Calculated properties

| Crystal | Symmetry | Theory | Remark | Result |
|---|---|---|---|---|
| zinc monoarsenide | Pbca | HSE06 with spin–orbit coupling | - | thermoelectric power of the undoped crystal at 600 K -208 μV/K; thermoelectric power of the undoped crystal at 900 K -149 μV/K |
| silver indium telluride (AgIn₅Te₈) | P4̄2m | r2SCAN with spin–orbit coupling | The undoped crystal's own electrons and holes change the coefficient by 10 μV/K or more up to 10¹⁸ per cm³ at 600 K and up to 10¹⁹ at 900 K, and the second set's often at heavier doping and lower temperature too. Those values, of which some even have their sign reversed, hang on the gap, and on giving electrons and holes the same relaxation time. r2SCAN usually makes a gap too narrow. HSE06 gives these bands a gap of 0.90 eV | thermoelectric power of the undoped crystal at 300 K -578 μV/K; thermoelectric power of the undoped crystal at 600 K -371 μV/K; thermoelectric power of the undoped crystal at 900 K -274 μV/K |
| CdGaON | Pca2₁ | HSE06 with spin–orbit coupling | - | undoped a-axis Seebeck coefficient at 900 K -642 μV/K; Seebeck coefficient Sb of the undoped material at 900 K -904 μV/K; thermopower S (undoped, c direction, 900 K) -542 μV/K |
| MoP2 | Cmc21 | r2SCAN with spin–orbit coupling | The undoped crystal's own electrons and holes change the coefficient by 10 μV/K or more up to 10²¹ per cm³ at 300 K, up to 10²¹ at 600 K and up to 10²¹ at 900 K, and the second set's often at heavier doping and lower temperature too. Those values, of which some even have their sign reversed, hang on the overlap, and on giving electrons and holes the same relaxation time. r2SCAN can close a real gap. HSE06 gives these bands no gap | thermoelectric power of the undoped crystal at 300 K 1 μV/K; thermoelectric power of the undoped crystal at 600 K 0 μV/K; thermoelectric power of the undoped crystal at 900 K -4 μV/K |
| strontium bismuth oxide (Sr₄Bi₂O) | I4/mmm | HSE06 with spin–orbit coupling | - | thermoelectric power of the undoped crystal at 600 K -64 μV/K; thermoelectric power of the undoped crystal at 900 K -32 μV/K |
| AlB2-type zirconium diboride | - | HSE06 with spin–orbit coupling | - | thermoelectric power of the undoped crystal at 300 K -10 μV/K; thermoelectric power of the undoped crystal at 600 K -20 μV/K; thermoelectric power of the undoped crystal at 900 K -29 μV/K |
| strontium bismuth fluoride (Sr₅Bi₃F) | I4/mcm | r2SCAN with spin–orbit coupling | The undoped crystal's own electrons and holes change the coefficient by 10 μV/K or more up to 10¹⁸ per cm³ at 300 K, up to 10¹⁹ at 600 K and up to 10¹⁹ at 900 K, and the second set's often at heavier doping and lower temperature too. Those values hang on the gap, and on giving electrons and holes the same relaxation time. r2SCAN usually makes a gap too narrow. HSE06 gives these bands a gap of 0.01 eV | undoped a-axis Seebeck coefficient at 300 K 38 μV/K; undoped a-axis Seebeck coefficient at 600 K 73 μV/K; undoped a-axis Seebeck coefficient at 900 K 81 μV/K; thermopower S (undoped, c direction, 300 K) -226 μV/K; thermopower S (undoped, c direction, 600 K) -214 μV/K; thermopower S (undoped, c direction, 900 K) -213 μV/K |
| ordered Mg₀.₂₅Cd₀.₇₅O | Cmmm | HSE06 with spin–orbit coupling | - | undoped a-axis Seebeck coefficient at 900 K -417 μV/K; Seebeck coefficient Sb of the undoped material at 900 K -313 μV/K; thermopower S (undoped, c direction, 900 K) -403 μV/K |
| barium aluminum telluride (Ba₂AlTe₄) | P2₁/m | r2SCAN with spin–orbit coupling | The undoped crystal's own electrons and holes change the coefficient by 10 μV/K or more up to 10²⁰ per cm³ at 300 K, up to 10²¹ at 600 K and up to 10²¹ at 900 K, and the second set's often at heavier doping and lower temperature too. Those values, of which some even have their sign reversed, hang on the overlap, and on giving electrons and holes the same relaxation time. r2SCAN can close a real gap. HSE06 gives these bands no gap | thermoelectric power of the undoped crystal at 300 K -12 μV/K; thermoelectric power of the undoped crystal at 600 K 0 μV/K; thermoelectric power of the undoped crystal at 900 K 0 μV/K |
| monoclinic Cu₂SiS₃ | - | r2SCAN with spin–orbit coupling | - | intrinsic S(900 K) along the σ_max axis -317 μV/K; thermopower S at 900 K (undoped, direction of second-highest electrical conductivity) -424 μV/K; Seebeck coefficient α without doping (third most conductive axis, T = 900 K) -266 μV/K |
| CuScHfS4 | Imma | HSE06 with spin–orbit coupling | - | undoped a-axis Seebeck coefficient at 600 K -133 μV/K; undoped a-axis Seebeck coefficient at 900 K -105 μV/K; Seebeck coefficient Sb of the undoped material at 600 K -332 μV/K; Seebeck coefficient Sb of the undoped material at 900 K -186 μV/K; thermopower S (undoped, c direction, 600 K) -136 μV/K; thermopower S (undoped, c direction, 900 K) -40 μV/K |
| half-Heusler YNiSb | - | r2SCAN with spin–orbit coupling | The undoped crystal's own electrons and holes change the coefficient by 10 μV/K or more up to 10¹⁹ per cm³ at 600 K and up to 10²⁰ at 900 K, and the second set's often at heavier doping and lower temperature too. Those values hang on the gap, and on giving electrons and holes the same relaxation time. HSE06 gives these bands a gap of 0.39 eV | thermoelectric power of the undoped crystal at 300 K 155 μV/K; thermoelectric power of the undoped crystal at 600 K 54 μV/K; thermoelectric power of the undoped crystal at 900 K 21 μV/K |
| CaIr2Ge2 | I4/mmm | r2SCAN with spin–orbit coupling | The undoped crystal's own electrons and holes change the coefficient by 10 μV/K or more up to 10²¹ per cm³ at 300 K, up to 10²¹ at 600 K and up to 10²¹ at 900 K, and the second set's often at heavier doping and lower temperature too. Those values, of which some even have their sign reversed, hang on the overlap, and on giving electrons and holes the same relaxation time | undoped a-axis Seebeck coefficient at 300 K -1 μV/K; undoped a-axis Seebeck coefficient at 600 K -2 μV/K; undoped a-axis Seebeck coefficient at 900 K -2 μV/K; thermopower S (undoped, c direction, 300 K) 0 μV/K; thermopower S (undoped, c direction, 600 K) -1 μV/K; thermopower S (undoped, c direction, 900 K) -2 μV/K |
| cadmium oxide | F4̄3m | r2SCAN with spin–orbit coupling | The undoped crystal's own electrons and holes change the coefficient by 10 μV/K or more up to 10¹⁹ per cm³ at 300 K, up to 10²⁰ at 600 K and up to 10²⁰ at 900 K, and the second set's often at heavier doping and lower temperature too. Those values, of which some even have their sign reversed, hang on the gap, and on giving electrons and holes the same relaxation time. r2SCAN usually makes a gap too narrow. HSE06 gives these bands a gap of 0.97 eV | thermoelectric power of the undoped crystal at 300 K -86 μV/K; thermoelectric power of the undoped crystal at 600 K -78 μV/K; thermoelectric power of the undoped crystal at 900 K -67 μV/K |
| As2TeSe2 | R3m | HSE06 with spin–orbit coupling | - | thermoelectric power of the undoped crystal at 600 K -138 μV/K; thermoelectric power of the undoped crystal at 900 K -112 μV/K |
| As₂P | C2/m | r2SCAN with spin–orbit coupling | The undoped crystal's own electrons and holes change the coefficient by 10 μV/K or more up to 10¹⁸ per cm³ at 900 K, and the second set's often at heavier doping and lower temperature too. Those values hang on the gap, and on giving electrons and holes the same relaxation time. r2SCAN usually makes a gap too narrow. HSE06 gives these bands a gap of 1.47 eV | intrinsic S(600 K) along the σ_max axis 135 μV/K; intrinsic S(900 K) along the σ_max axis 42 μV/K; thermopower S at 600 K (undoped, direction of second-highest electrical conductivity) -647 μV/K; thermopower S at 900 K (undoped, direction of second-highest electrical conductivity) -443 μV/K; Seebeck coefficient α without doping (third most conductive axis, T = 600 K) -628 μV/K; Seebeck coefficient α without doping (third most conductive axis, T = 900 K) -449 μV/K |